| Crystal | Symmetry | Method | Remark | Excess enthalpy over a mechanical mixture of Fd-3m Ni2AgTe4 and Fd-3m Ni2CuTe4 [meV atom⁻¹] |
|---|---|---|---|---|
| cubic Ag1 Cu1 Ni4 Te8 | F-43m | DFT (PBE) | doubtful: it includes the strain energy of another functional's geometry | 5.323 |